When a 2D sheet of Bi2BrCl5 is calculated with LAK (remark: doubtful: the cell and its end members may not have kept one structure), the alloy formation energy referenced to the corresponding BiBr3 and BiCl3 sheets is 0.064 meV/atom.
When a 2D sheet of Bi2Br3Cl3 is calculated with LAK (remark: doubtful: the cell and its end members may not have kept one structure), the alloy formation energy referenced to the corresponding BiBr3 and BiCl3 sheets is 0.368 meV/atom.